Simulation summary

Calculations on trigonal Al1 Ga3 N4 (P3m1, #156) (+2% isotropic strain within the (0001) plane) with PET-MAD-S 1.6 (machine-learned potential) yield a lowest optical phonon at the zone centre (negative if imaginary) of 112.0 cm⁻¹.
Calculations on tetragonal Ge1 Sn3 (P-4m2, #115) (-1.6% isotropic strain within the (001) plane) with PW91 yield a lowest optical phonon at the zone centre (negative if imaginary) of 41.09 cm⁻¹.
With LDA, we obtain for cubic lithium fluoride (Fm-3m, #225) (+1.6% strain along the [001] axis, no transverse cell relaxation) a lowest optical phonon at the zone centre (negative if imaginary) of 302.1 cm⁻¹, a mean electronic relative permittivity of 2.114, a long-wavelength refractive index (mean over directions) of 1.454 and a birefringence (extraordinary less ordinary index) of 0.003. Experiment gives unstrained LiF (Fm-3m) an electronic permittivity of 1.9 (from n squared) and a refractive index of 1.3915 (single crystal, at 589 nm, 293 K).
With r²SCAN, we obtain for hexagonal As1 Au1 Sr1 (P6_3/mmc, #194) (+3% biaxial strain parallel to (10-10), zero out-of-plane strain) a lowest optical phonon at the zone centre (negative if imaginary) of 42.90 cm⁻¹.
Calculations on monoclinic O6 Si2 Sn1 (C2, #5) with PBE yield a lowest optical phonon at the zone centre (negative if imaginary) of 101.3 cm⁻¹, a mean electronic relative permittivity of 2.753 and a long-wavelength refractive index (mean over directions) of 1.659.
With non-SCC DFTB+LJ (tight binding), we obtain for an atomically thin sheet of boron nitride (uniaxial strain of -2.4% parallel to the shortest primitive vector) a lowest optical phonon at the zone centre (negative if imaginary) of 702.3 cm⁻¹.
With PBEsol, we obtain for half-Heusler ScNiSb (F-43m, #216) a lowest optical phonon at the zone centre (negative if imaginary) of 205.1 cm⁻¹.
Calculations on rhombohedral Al1 As1 Ga1 Sb1 (R3m, #160) (at the lattice parameters of GaAlPSb) with PET-OMat-S+D3(BJ) (machine-learned potential) yield a lowest optical phonon at the zone centre (negative if imaginary) of 43.13 cm⁻¹.
With PBE, we obtain for glaserite-type K3NaCr2O8 a lowest optical phonon at the zone centre (negative if imaginary) of 29.11 cm⁻¹.
With PET-MAD-S 1.6 (machine-learned potential), we obtain for orthorhombic Si8 Ti3 V1 (Amm2, #38) a lowest optical phonon at the zone centre (negative if imaginary) of 175.9 cm⁻¹.
With rigid-ion Morse (force field), we obtain for CoZn5O6 (P3m1) a lowest optical phonon at the zone centre (negative if imaginary) of 55.60 cm⁻¹.
Calculations on rhombohedral Bi2 Fe1 In1 O6 (R3, #146) with MACE-MPA-0 (machine-learned potential) yield a lowest optical phonon at the zone centre (negative if imaginary) of 81.32 cm⁻¹.
Calculations on trigonal Al1 Ga2 P2 Sb1 (P3m1, #156) with PET-OMat-S (machine-learned potential) yield a lowest optical phonon at the zone centre (negative if imaginary) of 53.39 cm⁻¹.
Calculations on L10 PdZn (-2% uniaxial strain parallel to [100]) with PBEsol yield a lowest optical phonon at the zone centre (negative if imaginary) of 176.8 cm⁻¹.
With PBE, we obtain for tetragonal Cd2 S1 Se1 (P-4m2, #115) a lowest optical phonon at the zone centre (negative if imaginary) of 46.52 cm⁻¹.
Calculations on orthorhombic Al2 Cu3 Ni3 (Pmm2, #25) with PET-OMat-S (machine-learned potential) yield a lowest optical phonon at the zone centre (negative if imaginary) of 123.0 cm⁻¹.
With MEAM (force field), we obtain for tetragonal titanium aluminide (P4/nmm, #129) (-1.5% strain along the [100] axis, no transverse cell relaxation) a lowest optical phonon at the zone centre (negative if imaginary) of 94.00 cm⁻¹.
With PET-MAD-S 1.6 (machine-learned potential), we obtain for hexagonal-diamond germanium (P6_3/mmc, #194) (+1.2% isotropic strain within the (0001) plane) a lowest optical phonon at the zone centre (negative if imaginary) of 60.53 cm⁻¹.
With PBE+D3(BJ), we obtain for trigonal Ga3 In1 Se3 Te1 (P3m1, #156) a lowest optical phonon at the zone centre (negative if imaginary) of 19.65 cm⁻¹.
Calculations on half-Heusler ZrNiSn (F-43m) (+1% biaxial strain in the (001) plane) with PBEsol yield a lowest optical phonon at the zone centre (negative if imaginary) of 190.1 cm⁻¹.
Calculations on trigonal Al1 N3 Sc2 (P-3m1, #164) (+1.6% strain along the [0001] axis, no transverse cell relaxation) with CHGNet 0.3.0+D3(BJ) (machine-learned potential) yield a lowest optical phonon at the zone centre (negative if imaginary) of 120.0 cm⁻¹.
With PBEsol, we obtain for HfO2 (Pca21) (+1.6% biaxial strain in the (010) plane) a lowest optical phonon at the zone centre (negative if imaginary) of 118.6 cm⁻¹, a mean electronic relative permittivity of 5.065 and a long-wavelength refractive index (mean over directions) of 2.251. Experiment gives unstrained HfO2 (phase not stated) an electronic permittivity of 4 (refractive index squared) and a refractive index of 1.95 (infrared).
With PET-OMat-S+D3(BJ) (machine-learned potential), we obtain for trigonal Hf1 S4 Ti1 (P3m1, #156) a lowest optical phonon at the zone centre (negative if imaginary) of 22.74 cm⁻¹.
With PBEsol, we obtain for tetragonal Cu2 Ge1 Te4 Zn1 (I-42m, #121) (+1.5% uniaxial strain parallel to [001]) a lowest optical phonon at the zone centre (negative if imaginary) of 52.09 cm⁻¹.